DFT results

Mo(110)-(2×1) with 0.5 ML of O in threefold hollow sites, surface Mo atom (bonded to 2 O and 10 Mo, and to S of the adsorbate; 1.1 Å below the adsorbate-free surface's top heavy atom) beside reacted EtSH (split into C2H5S (on Mo) and H (on Mo)), 0.89 nm⁻² coverage
functional: RPBE ΔSCF on r²SCAN+rVV10 geometries
remark: its lab check passed, but had no case like this; other products may be lower
Mo 3d5/2 BE (vs. EF, one-point calibration to experiment): 228.29 eV
binding energy offset of the molybdenum 3d5/2 photoemission peak from the substrate's own peak: 0.39 eV

clean W(110) surface, Mo atom (in ClMoO2; bonded to 2 O and Cl, and to 2 W of the surface) of reacted MoO2Cl2 (split into ClMoO2 (on W) and Cl (on W)), 0.88 nm⁻² coverage
functional: r²SCAN ΔSCF on r²SCAN+rVV10 geometries
remark: its lab check passed, but had no case like this; its calibration, in a metal, may not carry over; other products may be lower; less sure for a transition metal in a compound
Mo 3d5/2 BE (vs. EF, one-point calibration to experiment): 228.55 eV

bare NiAl(110), Mo atom (bonded to 6 C) of intact adsorbed Mo(CO)6, coverage 1.08 per nm²
functional: PBEsol ΔSCF on r²SCAN+rVV10 geometries
remark: its lab check passed, but had no case like this; its calibration, in a metal, may not carry over; at best metastable, as a reacted form is lower; less sure for a transition metal in a compound
Mo 3d5/2 BE (vs. EF, one-point calibration to experiment): 228.52 eV

hydroxylated bixbyite In2O3(111), with 3.4 bridging OH per nm², Mo atom (in ClMoO2; bonded to 2 O and Cl, and to O of the surface) of the adsorbed product of the step O-H* + MoO2Cl2 → O-MoO2Cl* + HCl, coverage 0.56 per nm²
functional: HSE06 ΔSCF on r²SCAN+rVV10 geometries
remark: its lab check passed, but had no case like this; its calibration, in a metal, may not carry over; the product may have lower forms; less sure, as electrons probably drifted into a level that the hole pulls down; functionals disagree widely; less sure for a transition metal in a compound
Mo 3d5/2 XPS peak position on a binding-energy scale zeroed at the adsorbate-free surface's vacuum level and calibrated with one measured line: 237.86 eV

amorphous Al2O3 sandwiched between Mo(110) electrodes with 6.2 additional O atoms/nm², Mo atom (bonded to 2 O at 2.06 to 2.34 Å and 9 Mo at 2.58 to 3.23 Å; in the electrode's outer plane) in a stack
functional: LAK ΔSCF on r²SCAN geometries
remark: atoms' shifts narrowly missed their lab check; one small model of the interface; the stack has a lower, rebuilt form
Mo 3d5/2 BE (vs. EF, calibrated to one measured line): 228.15 eV
Mo 3d core-level shift (CLS) with respect to the mean line inside the electrode: 0.04 eV

bare cubic TaN(100), distorted, Mo atom (in F6Mo; bonded to 6 F, and to N and Ta of the surface) of reacted MoF6 (split into F5Mo (on N and Ta) and F (on Ta)), coverage 0.65 per nm²
functional: RPBE ΔSCF on r²SCAN+rVV10 geometries
remark: its lab check passed, but had no case like this; the thin slab distorts; the surface is metastable, as it has a lower form; the slab is probably too thin, so it may be 0.4 eV off; its calibration, in a metal, may not carry over; other products may be lower; less sure for a transition metal in a compound
Mo 3d5/2 BE (vs. EF, one-point calibration to experiment): 229.64 eV

clean Al(111) surface, Mo atom (in ClMoO2; bonded to 2 O and Cl, and to Al of the surface) of the adsorbed product of the step MoO2Cl2 → MoO2Cl* + Cl*, 0.91 nm⁻² coverage
functional: RPBE ΔSCF on r²SCAN+rVV10 geometries
remark: its lab check passed, but had no case like this; not fully relaxed in its magnetic state; its calibration, in a metal, may not carry over; the product may have lower forms; less sure for a transition metal in a compound
Mo 3d5/2 BE (vs. EF, one-point calibration to experiment): 228.75 eV

hydroxylated (-111) face of monoclinic-phase HfO2 bearing 2.3 terminal and 2.3 bridging OH groups per square nanometer, Mo atom (in ClMoO2; bonded to 2 O and Cl, and to 2 O of the surface) of the adsorbed product of the step O-H* + MoO2Cl2 → O-MoO2Cl* + HCl, 0.76 nm⁻² coverage
functional: PBEsol ΔSCF on r²SCAN+rVV10 geometries
remark: its lab check passed, but had no case like this; its calibration, in a metal, may not carry over; the product may have lower forms; less sure, as electrons probably drifted into a level that the hole pulls down; functionals disagree widely; less sure for a transition metal in a compound
Mo 3d5/2 XPS peak position on a binding-energy scale zeroed at the adsorbate-free surface's vacuum level and calibrated with one measured line: 237.27 eV

α-cristobalite SiO2(101) slab with single (Q3) silanols at a coverage of 4.9 nm⁻², Mo atom (in Cl2HMoO2; bonded to 2 O and 2 Cl, and to O of the surface) of the adsorbed product of the step O-MoOCl3* + H2O → O-MoOCl2(OH)* + HCl (earlier: MoOCl4 binds at O-H and loses Cl as HCl), 0.61 nm⁻² coverage
functional: r²SCAN ΔSCF on r²SCAN+rVV10 geometries
remark: its lab check passed, but had no case like this; its calibration, in a metal, may not carry over; the product may have lower forms; less sure, as electrons probably drifted into a level that the hole pulls down; functionals disagree widely; less sure for a transition metal in a compound
Mo 3d5/2 XPS peak position on a binding-energy scale zeroed at the adsorbate-free surface's vacuum level and calibrated with one measured line: 239.08 eV

clean Ir(111) surface, Mo atom (in C4MoO4; bonded to 4 C, and to 3 Ir of the surface) of reacted Mo(CO)6 (split into C4MoO4 (on Ir) and 2 × CO (on Ir)), 0.98 nm⁻² coverage
functional: PBEsol ΔSCF on r²SCAN+rVV10 geometries
remark: its lab check passed, but had no case like this; its calibration, in a metal, may not carry over; other products may be lower; less sure for a transition metal in a compound
Mo 3d5/2 BE (vs. EF, one-point calibration to experiment): 227.49 eV

clean Ru(0001) surface, Mo atom (in C12H10Mo; bonded to 10 C, and to 2 Ru of the surface) of reacted Mo(C6H6)2 (split into C12H10Mo (on Ru) and 2 × H (on Ru)), 0.99 nm⁻² coverage
functional: RPBE ΔSCF on r²SCAN+rVV10 geometries
remark: its lab check passed, but had no case like this; its calibration, in a metal, may not carry over; other products may be lower; less sure for a transition metal in a compound
Mo 3d5/2 BE (vs. EF, one-point calibration to experiment): 227.96 eV

clean Pd(111) surface, Mo atom (in ClMoO2; bonded to 2 O and Cl, and to 2 Pd of the surface) of the adsorbed product of the step MoO2Cl2 → MoO2Cl* + Cl*, 0.95 nm⁻² coverage
functional: RPBE ΔSCF on r²SCAN+rVV10 geometries
remark: its lab check passed, but had no case like this; its calibration, in a metal, may not carry over; the product may have lower forms; less sure for a transition metal in a compound
Mo 3d5/2 BE (vs. EF, one-point calibration to experiment): 229.62 eV